Q: What does HSE give for a neutral O vacancy (3-fold site) in Hf3SiO8 (P-43m) (48-atom cell)?
A: The mean outward shift of the defect site's first shell of neighbours is -0.061 Å and the largest shift of a host atom is 0.071 Å.